{"compound": "InGa2AlO6", "space_group": "No. 8", "method": "DFT-PBE", "remark": "doubtful: it includes the strain energy of another functional's geometry", "mixing energy relative to Ga3AlO6 and In3AlO6 in the Cm structure [meV/atom]": -9.297}